Simulation summary

Al3Au3La (#59)
functional: DFT-r2SCAN
formation energy: -0.7 eV atom⁻¹

ordered SnSe1.5Te0.5 (#31)
functional: r2SCAN+D3(BJ)
formation energy: -0.3 eV atom⁻¹

Cd5Pd4 (#139)
functional: MACE-MPA-0 (machine-learned potential)
formation energy: -0.3 eV atom⁻¹

PbTe2 (#140)
functional: MS1
remark: doubtful: it includes the strain energy of another functional's geometry
formation energy: -0.2 eV atom⁻¹